Within DSH, Al2SrS4 (space group I422, tetragonal) (+0.8% biaxial strain in the (110) plane) is found to have a calculated minimum direct band gap of 5.920 eV.